[PBEsol ΔSCF on HSE06 geometries] Al2SiO5/GaN(0001), N atom (bonded to 1 Si at 1.78 Å and 3 Ga at 2.00 to 2.01 Å; bonded to the added Si; 1.5 Å into the GaN from the interface at the Ga face (0001) of GaN) at a Ga dangling bond (backed by three N) with Si in place of the Ga (charge +1; spin moment 1 μB; 1.0 Å into the GaN from the interface at the Ga face (0001) of GaN) in a stack (remark: atoms' shifts narrowly missed their lab check; one small model of the interface): initial-state part of the N 1s shift (relative to the same atom without the defect) = 0.96 eV, final-state (screening) part of the N 1s shift (relative to the same atom without the defect) = -0.02 eV